Compound & Case & Theory & r_Pt–F (bond cleaved in the reaction) [Å] & MBO of the Pt–F bond that breaks in the reaction & r_H–O (bond cleaved in the reaction) [Å] & MBO of the H–O bond that breaks in the reaction & Separation of the platinum and oxygen atoms between which the reaction forms a bond [Å] & Mayer bond order (MBO) of the Pt–O bond created during the reaction \\
\hline
reactant-side complex in the gas-phase protolytic ligand exchange PtF₆ + CH₃C(O)OH → Pt(CH₃C(O)O)F₅ + HF & on the triplet surface & ωB97X-D3(BJ) & 2.02 & 0.43 & 1.16 & 0.56 & 3.72 & 0.00 \\